Q: What does MACE-MPA-0 (machine-learned potential) give for MoTaV in P4/nmm, No. 129 (remark: without LO-TO splitting)?
A: The ω_max(Γ) is 277 cm-1.

Q: What does PBEsol give for In5Nb2 in P4/mbm, No. 127 (remark: without LO-TO splitting)?
A: The ω_max(Γ) is 215 cm-1.

Task: estimate the PBEsol result for Ir3La2Ru in P6_3/mmc, No. 194 (remark: without LO-TO splitting).
Answer: ω_max(Γ) 234 cm-1

Q: What does PBEsol give for Ga2In2La3 in C2/m, No. 12 (remark: without LO-TO splitting)?
A: The ω_max(Γ) is 227 cm-1.

Task: estimate the PET-OMat-S (machine-learned potential) result for Y3Ni2Zn in P4/mmm (remark: without LO-TO splitting).
Answer: ω_max(Γ) 174 cm-1

Q: What does PBEsol give for Co2CuNi in P3m1, No. 156 (remark: without LO-TO splitting)?
A: The ω_max(Γ) is 320 cm-1.

Q: What does PET-MAD-S 1.6 (machine-learned potential) give for Pd2CuAl in I4/mmm (remark: without LO-TO splitting)?
A: The ω_max(Γ) is 275 cm-1.

Q: What does PBEsol give for MgVCo2 in P4/mmm (remark: without LO-TO splitting)?
A: The ω_max(Γ) is 309 cm-1.